r2SCAN gives PdAg7 [#225] (in the PdZn7 lattice) an electron-phonon resistivity at 300 K of 1.1 uOhm cm.
PBEsol predicts that Sr2PtZn [#38] has an electron-phonon resistivity at 300 K of 19.5 uOhm cm.
PBEsol gives CaF2-type CoSi2 ((111) plane strained biaxially by +2%, remaining dimensions unchanged) an electron-phonon resistivity at 300 K of 10.6 uOhm cm. Experiment gives unstrained CoSi2 (fluorite, Fm-3m) a resistivity of 15 μΩ cm (298 K, approximate).
r2SCAN predicts that TiCuGaAl [#47] (in the HfCuGaAl lattice) has an electron-phonon resistivity at 300 K of 16.8 uOhm cm.
PBEsol predicts that Ta4ZrVN6 [#174] (in the Ta4NbVN6 lattice) has an electron-phonon resistivity at 300 K of 18.8 uOhm cm.
r2SCAN predicts that Ba2CuAg [#160] has an electron-phonon resistivity at 300 K of 29.4 uOhm cm.
PBEsol predicts that Mg6AuZn [I4/mmm] has an electron-phonon resistivity at 300 K of 7.4 uOhm cm.
PBEsol predicts that Zr2HfN [#71] (in the Zr2TiN lattice) has an electron-phonon resistivity at 300 K of 30.7 uOhm cm.
PBEsol gives Ti3AlN2 MAX phase (in the Ti3GaN2 lattice) an electron-phonon resistivity at 300 K of 43.2 uOhm cm.
r2SCAN predicts that Hf4InC2As [P-6m2] has an electron-phonon resistivity at 300 K of 21.3 uOhm cm.
r2SCAN gives TiW2C2 [#71] an electron-phonon resistivity at 300 K of 22.6 uOhm cm.
PBEsol predicts that YTiRuAg [#99] has an electron-phonon resistivity at 300 K of 36.8 uOhm cm.